Simulation summary

The Ag-F pair (Ag on Cu's site and F on Cu's site) in Cu (space group Fm-3m) (108-site supercell, 2.82 Å apart, on lattice sites 2.53 Å apart, sharing no host neighbours) was studied in r2SCAN meta-GGA (remark: this method missed its lab check on indium's pairs in Cu and Ag), where its binding energy (positive for attraction) equals 0.191 eV.
Within HSE06 hybrid DFT, monoclinic (P21/c) ZrO2 with Sc on 6.25% of the cation sites and Nb on 6.25% of the cation sites (stress-free, one quasi-random Zr28Sc2Nb2O64 cell) (remark: not checked against measurements) is found to have an average ion-clamped dielectric constant ε∞ of 4.57.
Within r2SCAN meta-GGA, Si on Ge's site in diamond-cubic Ge (space group Fd-3m) (at the measured lattice, charge 0) is found to have an average Bader charge of 4 Ge atoms 2.4 Å from the defect center of -0.09 e and an average Bader charge of 11 Ge atoms 4.0 Å from the defect center of 0.00 e.
Within r2SCAN meta-GGA, substitutional hafnium in Ir (iridium) (space group Fm-3m, No. 225) is found to have a defect relaxation volume (216-site supercell) of 4.9 Å^3, a nearest defect atom–Ir distance of 2.74 Å and a Bader charge of the Hf defect atom of 1.85 e.
Within r2SCAN+rVV10, the reaction O-H* + SiH3(NSi2H6) → O-SiH2(NSi2H6)* + H2 (first ligand exchange) on α-cristobalite SiO2(101) with 4.9 single silanols per nm² (1.63 nm² cell) is found to have a H-H distance at the transition state (a bond that the reaction forms) of 1.27 Å, a saddle-point distance R(Si···O) of the bond formed in the reaction of 1.85 Å, a TS bond length of the scissile O-H bond of 1.07 Å, a TS bond length of the scissile Si-H bond of 1.78 Å and a saddle-point imaginary-mode frequency (lower bound) of 764 cm-1.
A Hf atom (bonded to 6 O at 1.97 to 2.49 Å; 3.8 Å from the defect's centre; 0.5 Å into the amorphous HfO2 from the interface) at an O vacancy (charge 0; 4.1 Å into the amorphous HfO2 from the interface) in a stack of a-HfO2 on a-Al2O3 was studied in r2SCAN ΔSCF on HSE06 geometries (remark: atoms' shifts narrowly missed their lab check; one small model of the interface; the frozen core made Hf's shifts 21% too large in test molecules), where its Hf 4f binding energy shift with respect to the same atom without the defect equals -0.59 eV.
Within HSE06 on r2SCAN geometries, an In atom (bonded to 5 O; 3.83 Å from the defect) at interstitial H (charge -1; as H on metal; nearest metals In at 1.7 Å, Zn at 2.5 Å, Ga at 2.7 Å, Ga at 2.7 Å and Ga at 3.6 Å) in melt-quenched amorphous InGaZnO4 (quench rate 3 K/ps) (remark: such values missed their lab check, which had only other elements; a learned potential made the glass; usually not the lowest form at this charge; includes a lasting rearrangement of the glass) is found to have a ¹¹⁵In quadrupolar coupling constant C_Q of 378 MHz.
A ruthenium dopant on an aluminum site in α-alumina (space group R-3c, No. 167) (net spin 3 μB at charge +2 and 2 μB at charge +1) was studied in HISS (remark: such values missed their lab check), where its Franck–Condon shift dFC in charge state +2, from the geometry of charge state +1 equals 1.07 eV, its Huang–Rhys factor on the q = +2 potential energy surface, starting from the q = +1 structure equals 12, its accepting-mode phonon energy ħΩ for charge state +2, along the +2/+1 configuration coordinate equals 79 meV, its Franck–Condon shift dFC in charge state +1, from the geometry of charge state +2 equals 1.10 eV, its Huang–Rhys factor on the q = +1 potential energy surface, starting from the q = +2 structure equals 12 and its accepting-mode phonon energy ħΩ for charge state +1, along the +2/+1 configuration coordinate equals 81 meV.
the reactant complex of the gas-phase oxidative addition CoCp(CO) + N2H4 → Co(NH2)2Cp(CO) (triplet) was studied in PW6B95-D3(BJ)//ωB97X-D3(BJ) (remark: not checked against measurements), where its relative enthalpy at 298 K (vs. separated reactants) equals -55.7 kJ/mol.
gaseous HfCl4(thf) (name: tetrachloro(tetrahydrofuran)hafnium) was studied in binary-encounter-Bethe (BEB) theory on Hartree-Fock orbitals with an ωB97M-V threshold (remark: not checked against measurements; Hartree-Fock's electronic state may differ from DFT's), where its maximum total electron ionization cross section σ_max equals 26.2 Å² and its electron impact energy at maximum σ_ion equals 76 eV.
Within r2SCAN + Landauer transport, the fcc Rh(111)/N/fcc Rh(111) junction with 7.1 N atoms per nm² (listed from the bottom up, close-packed rows parallel, the two leads twinned) (remark: this method missed its lab check on sharp joins of pure metals; an idealized interface; it has moments that may be an artifact) is found to have a resistance-area product of 0.581 fΩ m², a 1 − T̄ (T̄ = mean electron transmission probability) of 55.8 % and a Landauer conductance per unit area of 0.9601 ×10¹⁵ S/m².
The reaction [C6H15O3Si]* + Ru(tmm)(CO)3 → [C6H15O3Si]Ru(tmm)(CO)2* + CO (Ru(tmm)(CO)3 = tricarbonyl(trimethylenemethane)ruthenium) at a full inhibitor layer of trimethoxy(propyl)silane (bound by Si(nPr)(OMe)3 → SiC6H15O3* + ½ H2; 1.9 per nm²) on bare Ru(0001) (1.57 nm² cell, gas at 10 Pa) was studied in transition-state theory on optB88-vdW//r2SCAN+rVV10 (remark: not checked against measurements; an unconfirmed saddle; the separated products may be too high; with estimated vibrations), where its lg(r_net / s⁻¹) per site, competing pathways excluded, T = 150 °C equals -15.0, its lg(r_net / s⁻¹) per site, competing pathways excluded, T = 250 °C equals -12.4 and its lg(r_net / s⁻¹) per site, competing pathways excluded, T = 350 °C equals -10.6.